Calculated properties

AlSiCN (space group Pmn2₁, No. 31), face: (1 0 0) / a search for surface states (r2SCAN) / calculated total extent of surface states into the band gap: 1.04 eV / calculated extent of occupied surface states into the band gap: 0.59 eV / calculated in-gap extent of unoccupied surface states below the bulk CBM: 0.45 eV
In₂Hf₄N₃ (space group R3̄m, No. 166) / r2SCAN meta-GGA / ρ_calc: 11.78 g/cm³ / energy of cohesion: 6.30 eV/atom / density of states at the Fermi energy: 0.25 per eV per atom